Simulation summary

BaMgAl$_3$ (space group I$\bar{4}$m2) was studied in DFT-PBEsol, where its formation energy equals -0.20 eV/atom.